{"compound": "reaction Ni(tmeda)Cl2* → NiCl2* + tmeda* on Al/Ni-terminated NiAl(110) precovered with 5.5 C2H5 per nm²", "system": "1.64 nm² cell, tmeda: tetramethylethylenediamine", "method": "rev-vdW-DF2", "remark": "the layer has a lower arrangement that the search missed; the search may have missed a lower arrangement of the layer; DFT didn't follow the whole path", "Ni-N distance in the transition state (breaking bond) [Å]": 2.00, "magnitude of the transition state's imaginary frequency (rigid slab) [cm-1]": 64, "net Bader charge on the adsorbate in the transition state [e]": -0.63, "zero-point correction to the forward barrier [eV]": -0.05}
{"compound": "reaction Ni(tmeda)Cl2* → NiCl2* + tmeda* on Ni/Si-terminated NiSi(111) precovered with 5.2 CH3 per nm²", "system": "1.54 nm² cell, tmeda: tetramethylethylenediamine", "method": "rev-vdW-DF2", "remark": "DFT didn't follow the whole path", "Ni-N distance in the transition state (breaking bond) [Å]": 2.11, "magnitude of the transition state's imaginary frequency (rigid slab) [cm-1]": 42, "net Bader charge on the adsorbate in the transition state [e]": -0.30, "zero-point correction to the forward barrier [eV]": -0.05}
{"compound": "reaction Ni(iPr-dad)* + O* → Ni* + CH3CH(CH3)NCH(O)CHNCH(CH3)CH3* on Ni(111)", "system": "iPr-dad: 1,4-diisopropyl-1,4-diazabutadiene", "method": "rev-vdW-DF2", "remark": "the saddle is only one stage's, and another may be higher; DFT didn't follow the whole path", "Ni-N distance in the transition state (breaking bond) [Å]": 2.07, "C-O distance in the transition state (forming bond) [Å]": 1.92, "magnitude of the transition state's imaginary frequency (rigid slab) [cm-1]": 397, "net Bader charge on the adsorbate in the transition state [e]": -0.78, "zero-point correction to the forward barrier [eV]": -0.04}